Calculated properties

Cs2SbH (Pnma, no. 62), 121Sb Mössbauer spectrum by r²SCAN+rVV10 => Sb Mössbauer isomer shift with respect to InSb 0.65 mm/s, electric quadrupole interaction parameter eQV_zz for antimony -20.90 mm/s, principal component of the electric field gradient at the antimony site 47.7 ×10²¹ V/m², asymmetry parameter η of the Sb EFG tensor 0.02
BaRh2SnSb (P4/nmm), 121Sb Mössbauer spectrum by DFT (r2SCAN) => Sb Mössbauer isomer shift with respect to InSb 1.42 mm/s, electric quadrupole interaction parameter eQV_zz for antimony 1.10 mm/s, principal component of the electric field gradient at the antimony site -2.52 ×10²¹ V/m², asymmetry parameter η of the Sb EFG tensor 0.00
GdMnSbO6 (P312), 121Sb Mössbauer spectrum by DFT (r2SCAN) => Sb Mössbauer isomer shift with respect to InSb 7.89 mm/s, electric quadrupole interaction parameter eQV_zz for antimony -1.84 mm/s, principal component of the electric field gradient at the antimony site 4.19 ×10²¹ V/m², asymmetry parameter η of the Sb EFG tensor 0.02
Ni8Sb (I4/mmm), 121Sb Mössbauer spectrum by DFT (r2SCAN) => Sb Mössbauer isomer shift with respect to InSb 3.26 mm/s, electric quadrupole interaction parameter eQV_zz for antimony 0.29 mm/s, principal component of the electric field gradient at the antimony site -0.66 ×10²¹ V/m², asymmetry parameter η of the Sb EFG tensor 0.00
Ba6PdSb2 (P-62m, no. 189), 121Sb Mössbauer spectrum by r²SCAN+rVV10 => Sb Mössbauer isomer shift with respect to InSb 1.17 mm/s, electric quadrupole interaction parameter eQV_zz for antimony 0.70 mm/s, principal component of the electric field gradient at the antimony site -1.61 ×10²¹ V/m², asymmetry parameter η of the Sb EFG tensor 0.00
Pd15Sn4Sb (P4/mmm), 121Sb Mössbauer spectrum by DFT (r2SCAN) => Sb Mössbauer isomer shift with respect to InSb 0.49 mm/s, electric quadrupole interaction parameter eQV_zz for antimony -0.69 mm/s, principal component of the electric field gradient at the antimony site 1.58 ×10²¹ V/m², asymmetry parameter η of the Sb EFG tensor 0.00
Sr4SbTe2Br (I4/mmm, no. 139), 121Sb Mössbauer spectrum by r²SCAN+rVV10 => Sb Mössbauer isomer shift with respect to InSb 1.52 mm/s, electric quadrupole interaction parameter eQV_zz for antimony 2.36 mm/s, principal component of the electric field gradient at the antimony site -5.38 ×10²¹ V/m², asymmetry parameter η of the Sb EFG tensor 0.00
half-Heusler TbNiSb (F-43m, no. 216), 121Sb Mössbauer spectrum by DFT (r2SCAN) => Sb Mössbauer isomer shift with respect to InSb 2.08 mm/s, electric quadrupole interaction parameter eQV_zz for antimony 0.00 mm/s
Li2TlSbCl6 (R-3, no. 148), 121Sb Mössbauer spectrum by r²SCAN+rVV10 => Sb Mössbauer isomer shift with respect to InSb -10.83 mm/s, electric quadrupole interaction parameter eQV_zz for antimony -0.68 mm/s, principal component of the electric field gradient at the antimony site 1.56 ×10²¹ V/m², asymmetry parameter η of the Sb EFG tensor 0.00
GdSbSe (P4/nmm, no. 129), 121Sb Mössbauer spectrum by r²SCAN+rVV10 => Sb Mössbauer isomer shift with respect to InSb -1.02 mm/s, electric quadrupole interaction parameter eQV_zz for antimony 17.67 mm/s, principal component of the electric field gradient at the antimony site -40.3 ×10²¹ V/m², asymmetry parameter η of the Sb EFG tensor 0.00
Zr5GeSb2 (I4/mcm, no. 140), 121Sb Mössbauer spectrum by DFT (r2SCAN) => Sb Mössbauer isomer shift with respect to InSb 2.24 mm/s, electric quadrupole interaction parameter eQV_zz for antimony -5.48 mm/s, principal component of the electric field gradient at the antimony site 12.5 ×10²¹ V/m², asymmetry parameter η of the Sb EFG tensor 0.88
KSbS2 (P2/c, no. 13), 121Sb Mössbauer spectrum by r²SCAN+rVV10 => Sb Mössbauer isomer shift with respect to InSb -4.11 mm/s, electric quadrupole interaction parameter eQV_zz for antimony 11.68 mm/s, principal component of the electric field gradient at the antimony site -26.7 ×10²¹ V/m², asymmetry parameter η of the Sb EFG tensor 0.72
MnCoRuSb (F-43m, no. 216), 121Sb Mössbauer spectrum by DFT (r2SCAN) => Sb Mössbauer isomer shift with respect to InSb 3.88 mm/s, electric quadrupole interaction parameter eQV_zz for antimony 0.00 mm/s
Cs4Rb2SbAs (P-6m2, no. 187), 121Sb Mössbauer spectrum by r²SCAN+rVV10 => Sb Mössbauer isomer shift with respect to InSb 0.85 mm/s, electric quadrupole interaction parameter eQV_zz for antimony -1.12 mm/s, principal component of the electric field gradient at the antimony site 2.56 ×10²¹ V/m², asymmetry parameter η of the Sb EFG tensor 0.00
RbAg2SbSe4 (I-42m, no. 121), 121Sb Mössbauer spectrum by r²SCAN+rVV10 => Sb Mössbauer isomer shift with respect to InSb 0.99 mm/s, electric quadrupole interaction parameter eQV_zz for antimony -0.39 mm/s, principal component of the electric field gradient at the antimony site 0.88 ×10²¹ V/m², asymmetry parameter η of the Sb EFG tensor 0.00
Al2SbO6 (P42/mnm, no. 136), 121Sb Mössbauer spectrum by DFT (r2SCAN) => Sb Mössbauer isomer shift with respect to InSb 8.47 mm/s, electric quadrupole interaction parameter eQV_zz for antimony -1.86 mm/s, principal component of the electric field gradient at the antimony site 4.25 ×10²¹ V/m², asymmetry parameter η of the Sb EFG tensor 0.45
Cs2LiTiSb2 (Ibam), 121Sb Mössbauer spectrum by r²SCAN+rVV10 => Sb Mössbauer isomer shift with respect to InSb 1.16 mm/s, electric quadrupole interaction parameter eQV_zz for antimony -4.28 mm/s, principal component of the electric field gradient at the antimony site 9.77 ×10²¹ V/m², asymmetry parameter η of the Sb EFG tensor 0.52
Ti4Sb3 (I-43d, no. 220), 121Sb Mössbauer spectrum by DFT (r2SCAN) => Sb Mössbauer isomer shift with respect to InSb 1.82 mm/s, electric quadrupole interaction parameter eQV_zz for antimony -0.85 mm/s, principal component of the electric field gradient at the antimony site 1.95 ×10²¹ V/m², asymmetry parameter η of the Sb EFG tensor 0.00
PrNi2Sb2 (I4/mmm, no. 139), 121Sb Mössbauer spectrum by DFT (r2SCAN) => Sb Mössbauer isomer shift with respect to InSb 1.73 mm/s, electric quadrupole interaction parameter eQV_zz for antimony -9.17 mm/s, principal component of the electric field gradient at the antimony site 20.9 ×10²¹ V/m², asymmetry parameter η of the Sb EFG tensor 0.00
Hf3Ni4Bi2Sb2 (I-42m, no. 121), 121Sb Mössbauer spectrum by DFT (r2SCAN) => Sb Mössbauer isomer shift with respect to InSb 2.44 mm/s, electric quadrupole interaction parameter eQV_zz for antimony 2.94 mm/s, principal component of the electric field gradient at the antimony site -6.71 ×10²¹ V/m², asymmetry parameter η of the Sb EFG tensor 0.32
Sr2CrSbO6 (C2/m, no. 12), 121Sb Mössbauer spectrum by DFT (r2SCAN) => Sb Mössbauer isomer shift with respect to InSb 8.82 mm/s, electric quadrupole interaction parameter eQV_zz for antimony 0.26 mm/s, principal component of the electric field gradient at the antimony site 0.59 ×10²¹ V/m², asymmetry parameter η of the Sb EFG tensor 0.98
Cr5Rh6Sb (C2/m, no. 12), 121Sb Mössbauer spectrum by DFT (r2SCAN) => Sb Mössbauer isomer shift with respect to InSb 2.77 mm/s, electric quadrupole interaction parameter eQV_zz for antimony -0.59 mm/s, principal component of the electric field gradient at the antimony site 1.34 ×10²¹ V/m², asymmetry parameter η of the Sb EFG tensor 0.01
EuZnSbF (P4/nmm, no. 129), 121Sb Mössbauer spectrum by DFT (r2SCAN) => Sb Mössbauer isomer shift with respect to InSb 1.01 mm/s, electric quadrupole interaction parameter eQV_zz for antimony -0.59 mm/s, principal component of the electric field gradient at the antimony site 1.36 ×10²¹ V/m², asymmetry parameter η of the Sb EFG tensor 0.11
TlSb4F13 (I-4, no. 82), 121Sb Mössbauer spectrum by DFT (r2SCAN) => Sb Mössbauer isomer shift with respect to InSb -6.76 mm/s, electric quadrupole interaction parameter eQV_zz for antimony 16.22 mm/s, principal component of the electric field gradient at the antimony site -37.0 ×10²¹ V/m², asymmetry parameter η of the Sb EFG tensor 0.12